| formula | space group | case | method | remark | result |
|---|---|---|---|---|---|
| TlIn2RbSe4 | P-6m2 | - | PET-MAD-S 1.6 (machine-learned potential) | - | minimum optical phonon frequency ω_min at the Γ point (imaginary modes negative) 34.29 cm-1 |
| TiNb3Co4Ni2Al2 | Cm | - | SG4 | doubtful: the cell and its end members may not have kept one structure | E_mix (ref. Ti2Co2NiAl and Nb2Co2NiAl, both Cmmm) 15.56 meV per atom |
| Ag3Li2NaC6 | R32 | - | r2SCAN+D3(BJ)-ATM+SOC | - | heat of formation 0.3 eV/atom |
| GeSb2Te4 | R3m | biaxial ε∥ = +1%, (0001) plane | rVV10 | - | minimum optical phonon frequency ω_min at the Γ point (imaginary modes negative) 31.53 cm-1 |